r2SCAN run on hexagonal Pt2Zn3Sn2 in P63/mmc, Ag-for-Zn substitution (9-fold site), 1 in 18 finished: lattice parameter a = 4.354 Å, lattice parameter c = 15.58 Å, avg. dopant–NN distance (9 neighbors) = 2.739 Å, change in average atomic volume = 0.708 %
r2SCAN run on rhombohedral iridium(VI) oxide in R-3c finished: cell volume per atom = 10.6 Å3/atom
r2SCAN run on Ni2Ge3O8 in C2/m, (100) surface, 14.1 Å film finished: ionization energy = 5.54 eV
r2SCAN+rVV10 run on monoclinic Y2Ni2Cu3(100) surface in C2/m, 13.2 Å film finished: electronic DOS in a window of about ±0.2 eV centered on the Fermi energy = 0.507 states/eV per atom
MS0 run on cubic Cs2MnI6 in Fm-3m finished: magnetic moment = 0.33 Bohr magnetons per atom
r2SCAN+rVV10 run on Sr2NiGe in R3m finished: electronic DOS in a window of about ±0.4 eV centered on the Fermi energy = 0.825 states/eV per atom
r2SCAN run on tetragonal Mg5In2Ga in I4/mmm finished: electronic DOS in a window of about ±0.2 eV centered on the Fermi energy = 0.377 states/eV per atom
PBEsol run on orthorhombic Sr2Pt3Zn4In in C222, Cd-for-Zn substitution (site 1 of 3), 1 in 12 finished: electronic DOS in a window of about ±0.4 eV centered on the Fermi energy = 0.400 states/eV per atom
PBEsol run on rhombohedral Sr3SmRhO6 in R-3c, Pd-for-Rh substitution, 1 in 4 finished: lattice parameter a = 9.727 Å, lattice parameter c = 11.41 Å, avg. dopant–NN distance (6 neighbors) = 2.062 Å, change in average atomic volume = 0.486 %
GAM run on tetragonal FeNi5P in P4/mmm, neutral Ni vacancy defect (11-fold site), 28-atom cell, from the pure elements (remark: doubtful: it includes the strain energy of another functional's geometry) finished: ΔEf = 1.83 eV
r2SCAN run on tetragonal YIr2P2 in P4/nmm finished: lattice parameter a = 4.109 Å, lattice parameter c = 9.503 Å, ρ = 11.08 g cm⁻³, average nearest-neighbour interatomic distance = 2.503 Å, separation of the closest pair of atoms = 2.325 Å
r2SCAN+rVV10 run on cubic Cs2MnBr6(110) surface in Fm-3m, 11.2 Å film (remark: doubtful: it includes the strain energy of another functional's geometry) finished: specific surface energy = 0.19 J/m2
PBEsol run on tetragonal HoRu2Ge2(100) surface in I4/mmm, 4.2 Å film finished: specific surface energy = 1.90 J/m2
PBEsol run on Mg5Rh6Te in Cmmm finished: cell volume per atom = 14.9 Å3/atom
PBEsol run on monoclinic VIr2Se6 in C2/m finished: E_f = -0.42 eV/atom
HSE06 run on triclinic Zn6S5Se in P1, neutral interstitial S, 36-atom cell, from the pure elements (remark: doubtful: it includes the strain energy of another functional's geometry) finished: ΔEf = 2.47 eV
HSE06 run on tetragonal MnFe2Ni(100) surface in I4/mmm, 5.2 Å film (remark: doubtful) finished: vacuum work function = 4.17 eV
r2SCAN+rVV10 run on monoclinic Zr4Pd4SnGeSi2 in Pm finished: average electron effective mass = 0.65 m_0
PBEsol run on FePd6Au5 in Cmmm, (010) surface, 11.9 Å film finished: average nearest-neighbour interatomic distance = 2.713 Å, separation of the film's two opposite outermost atomic planes = 10.01 Å, separation of the closest pair of atoms = 2.627 Å
r2SCAN+rVV10 run on trigonal LaPtI in P-3m1, nanosheet, 1 layer finished: electron affinity = 3.94 eV
HSE06 run on orthorhombic K2AgVS4(010) surface in Fddd, 9.6 Å film finished: electron affinity = 3.81 eV
mTASK run on AsSeCl in P3m1, sheet, 2 layers (remark: doubtful) finished: electron affinity = 3.31 eV
HSE06 run on hexagonal magnesium boronitride in P63/m, neutral Mg vacancy defect, 28-atom cell finished: mean outward relaxation of the nearest neighbours around the defect = 0.104 Å, greatest distance moved by any host atom = 0.569 Å
r2SCAN+SOC run on orthorhombic Ti12InSn3 in Pmmm, neutral Ti vacancy defect (site 3 of 5), 32-atom cell finished: electronic DOS in a window of about ±0.4 eV centered on the Fermi energy = 1.378 states/eV per atom